Simulation summary

gas-phase reaction Ru(C2H5)Cp(CO)2 + Si(NH2)(OSiH3)3 → Ru(NHSi(OSiH3)3)Cp(CO)2 + C2H6, second reactant: a molecular model of an amino group on oxide; surface modeled: silicon oxynitride
functional: ωB97M-V//ωB97X-D3(BJ)
Eckart tunneling correction factor for the highest transition state at 100 °C: 1.6
Eckart tunneling correction factor for the highest transition state at 200 °C: 1.3
Eckart tunneling correction factor for the highest transition state at 300 °C: 1.2
Eckart tunneling correction factor for the highest transition state at 400 °C: 1.2

TS-1 of the aqueous oxidation of the Si–Ge bond of SiH2(GeH3)–GeH3 (cluster representing SiGe) by HO2⁻, 6 further explicit waters, etchant at 1 mol/L, multistep oxidation; at this point: Si-O forms
functional: B3LYP-D4/C-PCM
Si(central)–Ge(leaving) bond length: 2.384 Å
magnitude of the imaginary frequency ν‡: 67 1/cm
forming Si–O bond distance: 2.371 Å
∠(forming bond, bond to LG): 81 degrees

ZrSi2 in #63, Sb_i diffusion, axes c < a < b
functional: DFT-r2SCAN
remark: not checked against measurements
migration energy in the (010) plane: 2.26 eV
upper bound on the barrier to 3D long-range migration, Em: 3.62 eV
solution energy at the highest saddle point, relative to bulk Sb: 6.38 eV

GaP (F-43m) with Be replacing 1.56% of the Ga atoms (3.9×10²⁰ cm⁻³), periodic array of neutral dopants, at the undoped r2SCAN lattice, no spin-orbit coupling
functional: TASK on r2SCAN geometries
remark: not checked against measurements
M_rms·V_cell for dopant scattering of holes (q = 0.50 Å⁻¹, states 0.20 eV from Ev): 21 eV Å³

monoclinic HfO2(010) sandwiched between TiN(001) electrodes, O atom (bonded to 2 Hf at 2.01 to 2.04 Å and 1 Ti at 2.14 Å; 3.0 Å from the defect's centre; 2.1 Å into the monoclinic HfO2(010) from the electrode's outer plane) at Al on Hf's site (3.3 Å into the monoclinic HfO2(010) from the electrode's outer plane) in a stack
functional: r2SCAN ΔSCF
remark: atoms' shifts narrowly missed their lab check; one small model of the interface; the stack has a lower, rebuilt form
O 1s core-level shift relative to the same atom in the defect-free structure: -0.74 eV

beta-Si3N4, silver substituting for silicon, charge -2, spin 1/2, about Cs symmetry, nucleus: N with 2 Si at 1.66 to 1.67 Å and 1 Ag at 2.04 Å, 2.04 Å from the atom with the most spin
functional: DFT-HSE06
p-projected spin magnetization within the atom's PAW sphere: 0.205 electrons

Ge–Si bond cleavage in GeH2(SiH3)-SiH3 (a cluster model of SiGe) by HF2⁻ in aqueous solution, 1 further explicit water, etchant at 1 mol/L, direct path with no adduct
functional: PBE0-D3(BJ)/SMD//B3LYP-D4
remark: this method missed its lab check; the change with temperature is unreliable; with so few waters the barrier may be far off; ωB97M-V's barriers for Ge and SiGe are far above those from measured etch rates
decadic logarithm of the Eyring–Polanyi rate per bond in s⁻¹ at 80 °C with etchant at 1 mol dm⁻³: -12.3

iodine adatom on Si-terminated IrSi(011) (lattice axes b < a < c) bearing 5.1 preadsorbed F atoms per square nanometre, 1.57 nm² cell
functional: rev-vdW-DF2
q_Bader(ads): 0.07 e
adsorption-induced work function shift Δφ: -0.24 eV
highest harmonic wavenumber of the adsorbate: 133 1/cm

Sn-substituted perovskite BaZrO3 (4 Sn on Zr sites per 8 formula units), one quasi-random cell, stress-free
functional: r2SCAN+rVV10
remark: not checked against measurements
ΔE vs. 0.5 BaZrO3 (perovskite) + 0.5 BaSnO3 (perovskite): -69.1 meV per formula unit

SiH2I2(a) → SiHI2(a) + H(a) on Si-terminated t-WSi2(112) predosed to a coverage of 5.6 I atoms/nm², 1.24 nm² cell
functional: harmonic transition-state theory on RPBE//rev-vdW-DF2
remark: the surface itself rearranges; the layer rearranges into a higher form than its reference, and a lower one may exist; the layer has a lower arrangement that the search missed; the barrier may be too high, as the path starts above the reactants' lowest state; may include a further rebuilding of the surface; a lower path, on which other bonds change too, may exist
log₁₀(k_−1/s⁻¹), reverse step, per site with θ = 1 for each reacting adsorbate, T = 300 °C: -5.9

reaction NiCp2(g) + SiCl4(g) + 3 H2(g) → NiSi(s) + 2 CpH(g) + 4 HCl(g)
functional: r2SCAN+rVV10//rev-vdW-DF2
remark: this method missed its lab check, putting depositions too far uphill
electronic energy change of the reaction, ΔE: 1.64 eV
thermodynamic driving force as ΔG of reaction at 200 °C, each gas at 1 bar: 0.87 eV
thermodynamic driving force as ΔG of reaction at 300 °C, each gas at 1 bar: 0.68 eV
thermodynamic driving force as ΔG of reaction at 400 °C, each gas at 1 bar: 0.50 eV

bare TiN(100), surface N atom (bonded to 5 Ti, and to W of the adsorbate; level with the adsorbate-free surface's top heavy atom) beside the adsorbed product of the step WCl5 → WCl4* + Cl*, coverage 0.86 per nm²
functional: r2SCAN+rVV10
remark: may be in another magnetic state; the product may have lower forms
shortest N–Ti bond length: 1.99 Å
maximum N–Ti bond length: 2.19 Å
d(N–W_ads): 1.98 Å

CH3CH(CH3)OH* → CH3CH(CH3)O* + H* on Mo(110) precovered with 1.8 CH2CHCHCH2/nm², 1.12 nm² cell
functional: optB88-vdW//rev-vdW-DF2
remark: the same calculation in rev-vdW-DF2 missed its lab check on clean surfaces' barriers; the layer has a lower arrangement that the search missed
forward activation barrier from the adsorbed reactant: 0.27 eV
transition-state destabilization relative to the clean surface, both energies referenced to the gas (positive = less stable): 0.17 eV

the gas-phase silylation NiCl2 + SiHCl3 → Ni(SiCl3)Cl + HCl
functional: PBE0-D3(BJ)//ωB97X-D3(BJ)
remark: not checked against measurements; an atom bridges the metal and another atom in the product
enthalpy change from reactants to products at 298 K: 99.2 kJ/mol

bare Si(100), with buckled dimers (p(2×2)), one impact of a neutral 25 eV Kr atom, incident along the normal, on a line that passes 1.79 Å from Si at the top and 0.84 Å from Si 1.4 Å below the top, slab at 0 K, depths below the host's highest atom, negative above it
functional: r2SCAN molecular dynamics
remark: one trajectory, not a mean
depth coordinate of the projectile at time 1.3 fs: -3.45 Å
depth coordinate of the projectile at time 9.8 fs: -2.80 Å
depth coordinate of the projectile at time 18.5 fs: -2.15 Å
depth coordinate of the projectile at time 27.2 fs: -1.51 Å
depth coordinate of the projectile at time 36.3 fs: -0.86 Å
depth coordinate of the projectile at time 46.3 fs: -0.23 Å

Re_2 cluster on the hydroxylated (-111) surface of monoclinic HfO2 with 2.3 nm⁻² terminal OH and 2.3 nm⁻² bridging OH, lowest form found, including any reaction with the surface
functional: DFT-PBEsol
remark: the same calculation in r2SCAN+rVV10 missed its lab check; it reacts with the surface, and a lower structure may well be missing
formation energy per atom with respect to bulk metal: 4.23 eV
cluster binding energy per atom with respect to atoms in vacuum (> 0 if bound): 4.56 eV

one Mn atom on suspended graphene with a tetravacancy of one C and its three nearest neighbours, mono-H-terminated at all 6 rim atoms
functional: r2SCAN+rVV10
remark: not checked against measurements
through-plane migration barrier across the sheet from the landing site: 0.81 eV

amorphous In-Ga mixed oxide with a molar In-to-Ga ratio of 2:1, O atom (neighbours In at 2.05 Å (which has 6 O), In at 2.12 Å (6 O), In at 2.17 Å (6 O), In at 2.65 Å (5 O); 2.75 Å from the defect) at an O vacancy (charge 0; the missing O was bonded to 2 In and 1 Ga; nearest metals In at 1.6 Å, Ga at 1.7 Å, In at 2.6 Å, In at 3.3 Å and In at 3.6 Å), 1 eV broadening, energy scale calibrated to ZnO's measured peak
functional: LAK with a full core hole on r2SCAN geometries
remark: not checked against measurements; a learned potential made the glass
O K-edge XAS peak cross-section (1st of 3 peaks): 1.00 Mb
σ_peak (O K-edge, 2nd of 3 peaks): 0.62 Mb
oxygen K-edge X-ray absorption cross section at peak 3 of 3: 0.68 Mb

the gas-phase oxidative addition RhCl(PF3) + HF → RhHClF(PF3)
functional: ωB97X-D3(BJ)
ΔS‡ for the triplet channel referenced to the isolated reactants (T = 298 K, p = 1 bar): -109.1 J/(mol K)
ZPE(TS) − ZPE(separated reactants) for the triplet channel: -5.6 kJ/mol

wurtzite ZnS doped with 16.7% Cd on the cation sites, stress-free, one quasi-random Zn40Cd8S48 cell, lowest unconstrained path found for polarization reversal in 48 formula units
functional: r2SCAN+rVV10
transition-state cell volume normalized per cation site: 41.42 Å³
c/a ratio in the transition-state geometry: 1.639
theoretical band gap Eg (at the transition state): 2.48 eV

elementary step Al(CH3)3* → Al(CH3)2* + CH3* over Al/Cu-terminated η2-CuAl(001) with lattice axes ordered b < c < a
functional: harmonic transition-state theory on rev-vdW-DF2
remark: this method missed its lab check on barriers
log10 k_fwd (s⁻¹) at 200 °C: 12.3
log10 k_fwd (s⁻¹) at 300 °C: 12.4
log10 k_fwd (s⁻¹) at 400 °C: 12.4
log₁₀(k_−1/s⁻¹), reverse step, per site with θ = 1 for each reacting adsorbate, T = 300 °C: 9.2
common logarithm of the reaction probability per molecule striking the surface from the gas at 300 °C: 0.0

surface step Cu(CH3CH(CH3)NC(CH3)NC(CH3)CH3)_ads → Cu_ads + CH3CH(CH3)NC(CH3)NC(CH3)CH3_ads on Al/Cu-terminated θ-CuAl2(101)
functional: r2SCAN+rVV10//rev-vdW-DF2
remark: the same calculation in rev-vdW-DF2 missed its lab check; the top lies below the separated reactants or products
forward activation barrier from the adsorbed reactant: -0.03 eV

bare m-ZrO2(-111) surface, Ga atom (bonded to 3 C, and to O of the surface) of intact adsorbed GaMe3, coverage 0.75 per nm²
functional: r2SCAN on r2SCAN+rVV10 geometries
ground-state QTAIM charge of Ga: 1.34 e
net Bader charge of the core-ionized gallium atom, core-hole charge included: 1.63 e
Bader electrons gained by the adsorbate upon core-hole creation (overestimates the charge transfer): 0.19

ZnO:Ce (P63mc, [Ce] = 1.2×10²¹ cm⁻³, 2.78% of Zn sites), periodic array of neutral dopants, at the undoped r2SCAN lattice, site symmetry m, no spin-orbit coupling
functional: LAK on r2SCAN geometries
remark: not checked against measurements; another form is close in energy, and other methods may prefer it; one dopant per cell can't show mixed charge states
ratio of free-electron concentration to dopant concentration: 1